Simulation summary

Crystal & Symmetry & System & Method & Remark & Result \\
\hline
trigonal Zn$_2$Mg$_2$S$_3$Se & P3m1, No. 156 & - & DFT-PBEsol & - & unit-cell parameter a 3.922 Å; c 12.95 Å; D$_{calc}$ 3.412 g/cm³; average nearest-neighbor distance 2.376 Å; shortest center-to-vertex distance in the Zn coordination polyhedron 2.320 Å; d$_{max}$ from Zn to its first coordination shell 2.373 Å \\
orthorhombic InPd$_2$Sb & Pmma, No. 51 & (010) plane strained biaxially by -1% & DFT-PBE & - & average volume per atom 21 A^3/atom \\
trigonal ordered Sn$_{0.1875}$Ge$_{0.8125}$ & P3m1, No. 156 & - & DFT-PBE & - & average volume per atom 26 A^3/atom \\
hexagonal CuTa & P$\bar{6}$m2, No. 187 & - & EAM (force field) & - & minimum optical phonon frequency ω$_{min}$ at the Γ point (imaginary modes negative) 74.59 1/cm \\
Mg7ZnSe8 & Cmmm & - & HSE03 & - & calculated energy band gap 1.7 eV \\
Bi2Te2S & R-3m & +3.6% biaxial strain in the (0001) plane & PBE+D3(BJ) & - & minimum optical phonon frequency ω$_{min}$ at the Γ point (imaginary modes negative) 36.84 1/cm \\
rhombohedral Co$_7$LiO$_8$ & R$\bar{3}$m, No. 166 & - & DFT-PBE & doubtful & density of electronic states g(E) within roughly 0.4 eV on either side of the Fermi level 1.207 states/eV per atom; spin polarisation near the Fermi level -8.84 % \\
trigonal ordered Zn$_{0.5}$Cd$_{0.5}$Se & P3m1, No. 156 & (0001) plane strained biaxially by +2.4% & DFT-PBE & - & harmonic average of the effective mass of holes over crystal directions 0.204 m_0; E(ε) − E(0) 7.876 meV per atom; average in-plane stress (tensile positive) 2.006 GPa \\
Bi3SbTe6 & - & sheet, +1.5% biaxial strain in its plane & DFT (r2SCAN) & - & calculated direct band gap 1.296 eV \\
Cs3CoBr5 & I4/mcm & - & PBE+U & - & magnetic moment per atom 0.3 Bohr magnetons per atom \\
cubic Y$_4$As$_2$Te$_3$ & P$\bar{4}$3m, No. 215 & - & DFT (r2SCAN) & - & unit-cell parameter a 7.002 Å; D$_{calc}$ 4.297 g/cm³; average nearest-neighbor distance 2.934 Å \\
tetragonal ordered AlP$_{0.75}$As$_{0.25}$ & I$\bar{4}$2m, No. 121 & - & DFT (LDA) & - & minimum optical phonon frequency ω$_{min}$ at the Γ point (imaginary modes negative) 124.8 1/cm \\